First-principles data

- LiSbO2 (P2_1/c): r²SCAN+rVV10 formation enthalpy -1.77 eV per atom
- Tb2MnVO8 (I-4m2), (100) surface: r2SCAN specific surface energy 0.63 J m-2